Ba3Pd3Ga2SiGe6 (Fmm2); DFT (PBEsol); near-Fermi-level density of states (DOS, window half-width ≈ 0.4 eV): 0.351 states/eV per atom; energy of mixing ΔE_mix (reference states: BaPdSiGe2 and BaPdGaGe2, both in space group I4mm): -2.748 meV/atom
Mg4Ir2GeSi (P-6m2); r2SCAN+SOC; near-Fermi-level density of states (DOS, window half-width ≈ 0.4 eV): 0.278 states/eV per atom
CaCuO2 (P4/mmm), cadmium dopant on a copper site, 25% Cd; r2SCAN+rVV10; near-Fermi-level density of states (DOS, window half-width ≈ 0.4 eV): 0.140 states/eV per atom
Mg3Cu8Zn (Cm), neutral copper vacancy (site 2 of 6), 36-atom cell; DFT (PBEsol); near-Fermi-level density of states (DOS, window half-width ≈ 0.4 eV): 0.356 states/eV per atom
Mo2STeSe2 (Pm); revTPSS; near-Fermi-level density of states (DOS, window half-width ≈ 0.4 eV): 0.326 states/eV per atom
Nb5Ge3 (P63/mcm), neutral niobium vacancy (8-fold site), 32-atom cell; r2SCAN meta-GGA; near-Fermi-level density of states (DOS, window half-width ≈ 0.4 eV): 0.620 states/eV per atom
Ni6SiGe (Fm-3m); LDA (VWN); near-Fermi-level density of states (DOS, window half-width ≈ 0.4 eV): 0.658 states/eV per atom
Hf6Ga2N (P4/mmm); r2SCAN meta-GGA; near-Fermi-level density of states (DOS, window half-width ≈ 0.4 eV): 0.735 states/eV per atom
anti-NiAs-type NbN; DFT (PBEsol); near-Fermi-level density of states (DOS, window half-width ≈ 0.4 eV): 0.215 states/eV per atom
Zr4NiCu (P4/mcc), neutral copper vacancy, 24-atom cell; r2SCAN meta-GGA; near-Fermi-level density of states (DOS, window half-width ≈ 0.4 eV): 1.107 states/eV per atom
TaNb3Mo4 (Pmmm); r2SCAN+SOC; near-Fermi-level density of states (DOS, window half-width ≈ 0.4 eV): 0.689 states/eV per atom
Pt8CoAuZn6 (Cmmm); r2SCAN meta-GGA; near-Fermi-level density of states (DOS, window half-width ≈ 0.4 eV): 0.314 states/eV per atom; spin polarization around the Fermi energy: -10.17 %; largest local spin magnetic moment μ_spin: 2.214 μB; energy of mixing ΔE_mix (reference states: Pt4AuZn3 and Pt4CoZn3, both in space group I4/mmm): 4.340 meV/atom